1. CaF2 (space group Fm-3m), Re on Ca's site: DFT-r2SCAN nearest-neighbor Re-F distance (charge state +4) 1.94 Å, off-centre displacement of the Re atom at charge +4 0.04 Å, nearest-neighbor Re-F distance (charge state +3) 2.02 Å, off-centre displacement of the Re atom at charge +3 0.00 Å, nearest-neighbor Re-F distance (charge state +2) 2.09 Å, off-centre displacement of the Re atom at charge +2 0.00 Å